Simulation summary

We ran DFT-HSE06 on defect complex of an oxygen vacancy and an added selenium atom near the a-Al<sub>2</sub>O<sub>3</sub>/a-InGaZnO<sub>4</sub> heterointerface (0.2 angstroms inside the InGaZnO<sub>4</sub> (amorphous) from interface 1) (remark: one site in one model; a lower structure may be missing; the passivant doesn't stay bonded at the defect; includes a wider rearrangement of the stack; an unsure charge correction; its depth differs with its charge; not checked against measurements) and found that its dissociation energy for release of a free Se atom, E<sub>F</sub> = E<sub>VBM</sub> of a-InGaZnO<sub>4</sub> is 8.24 eV.